Calculated properties

rev-vdW-DF2 run on pristine (0001) face of the α polymorph of Al2O3, ordered monolayer of the thiol C10H5F17S (R-SH → RS* + H*, R = 1H,1H,2H,2H-perfluorodecyl, H* on a surface anion), molecular coverage 2.56 nm⁻², 1 per periodic cell (remark: this kind of calculation missed its lab check; such changes were mostly too negative) finished: coating-induced work function change Δφ from the vacuum level shift under flat-band conditions = 0.09 eV
BEEF-vdW on rev-vdW-DF2 geometries run on bare Cu(100) substrate, ordered monolayer of the carboxylic acid C3H6O2 (R-COOH → RCOO* + ½ H2, R = ethyl), molecular coverage 5.26 nm⁻², 2 per periodic cell (remark: this kind of calculation missed its lab check; such changes were mostly too negative) finished: overlayer-induced change in work function ΔW = -0.66 eV